Calculations on Ca$_4$MgTeS$_4$ [Immm, no. 71] with mBEEF (remark: doubtful: the cell and its end members may not have kept one structure) yield a ΔE$_{mix}$ vs. Immm Ca$_4$MgS$_5$ and Immm Ca$_4$MgTe$_5$ of 48.50 meV per atom.